First-principles data

Crystal	Symmetry	System	Theory	Frequency of the lowest Γ-point optical mode (negative values denote imaginary frequencies) [cm⁻¹]
ordered Si₀.₅Ge₀.₅	Pmma	-3% biaxial strain parallel to (100)	GFN1-xTB (tight binding)	75.79
palladium(II) selenide (PdSe)	P6₃/mmc	-	WC	86.16
HfZrS₂Se₂	P3̄m1	-	MACE-MPA-0+D3(BJ) (machine-learned potential)	22.87
alpha-quartz SiO2	P3121	-0.5% biaxial strain in the (0001) plane	PBE	117.5
AgInCl2	R-3m	-	PET-MAD-S 1.6 (machine-learned potential)	38.82
CoCuAl2	P4/mmm	-	PBE	148.4
B4 zinc oxide	-	uniaxially strained by +1% along [11̄00]	SevenNet-l3i5 (machine-learned potential)	91.04
GeSc₂Te₄	I4̄m2	-	PET-OMat-S (machine-learned potential)	-50.16
titanium disilicide (TiSi₂)	Fm3̄m	-	PET-MAD-S 1.6 (machine-learned potential)	213.3
TlInNP	R3m	-	PET-MAD-S 1.6 (machine-learned potential)	51.41
thallium gallium telluride (TlGaTe₂)	-	2D form	PBE+D3	28.27
ordered MoS₀.₅Se₁.₅	-	2D form, uniaxial strain εxx = +1%, x ∥ shortest lattice vector	Stillinger-Weber (force field)	124.1